DFT results

| Formula | Symmetry | Case | Functional | Remark | Electron affinity [eV] |
|---|---|---|---|---|---|
| ScTiTaO6 | P42nm | (100) surface, 7.1 Å film | LDA+U | - | 5.0 |
| Sn2HfS2Se4 | - | neutral S-site vacancy in a sheet, 27-atom simulation cell | DFT (r2SCAN) | doubtful | 5.3 |
| Zn4BeSe3Te2 | #44 | (100) slab, 6.1 Å slab | MS-PBEl | - | 3.6 |
| CdTlSbBr6 | #149 | (11-20) slab, 7.1 Å slab | DFT (r2SCAN) | - | 3.7 |
| InBa2O3Cl | #129 | (100) slab, 8.4 Å slab | vdW-DF | - | 3.0 |
| Mo2WSe4Te2 | - | S on the Se site (site 2 of 4) in a sheet, on 1 of 12 sublattice sites | hybrid DFT (HSE06) | doubtful | 4.0 |
| Al2In2NP3 | #156 | (11-20) slab, 9.6 Å slab | HSE12s | - | 4.1 |
| NbGaSr2O6 | #87 | (100) slab, 11.1 Å slab | DFT (PBEsol) | - | 3.0 |
| ZnMg2N2 | #139 | (110) slab, 11.1 Å slab | DFT (PBEsol) | - | 3.5 |
| BaCF | #12 | (010) slab, 4.3 Å slab | DFT (PBEsol) | - | 1.4 |
| CdTl2GeSe4 | #121 | (001) slab, 13.4 Å slab | DFT (r2SCAN) | - | 5.4 |
| Zn2Sc2O5 | #164 | (10-10) slab, 5.5 Å slab | optPBE-vdW | - | 4.8 |